DFT results

crystal  symmetry  case  theory  remark  result
Ba3Cu3Si2  R-3m  Ba(Cu)[0], supercell size: 32 atoms  HSE  -  DOS within ~0.4 eV of E_F 0.424 states/eV per atom
BaZn2AlGe  I4mm  V(Ge)[0], 25-site supercell, all Δμ = 0 relative to the elemental phases  rev-vdW-DF2  doubtful: it includes the strain energy of another functional's geometry  formation energy 1.97 eV
CaHf4Zn5  P4/mmm  -  PET-OMAD-S (machine-learned potential)  -  compression modulus 93 GPa
Ta4AlGe  P4/mcc  Nb substituting for Ta, 1 in 16  PET-MAD-S 1.6 (machine-learned potential)  -  substitution energy -0.08 eV